Crystal  Symmetry  System  Method  Result
Zn6S2TeSe3  P1  +0.75% uniaxial strain along [001]  DD-RSH-CAM  calculated minimum direct band gap 2.929 eV
TiZrAg  I4mm  -  r2SCAN+SOC  formation energy -0.06 eV atom⁻¹
ordered PbS₀.₂Se₀.₆Te₀.₂  I4mm, #107  -0.75% axial strain in the [001] direction  DFT-LDA  volume per atom 28.1 Å^3/atom
HfN₆NbTi₄  P4/mmm, #123  -  optB88-vdW  electronic density of states near the Fermi level (within about 0.4 eV) 0.437 states/eV per atom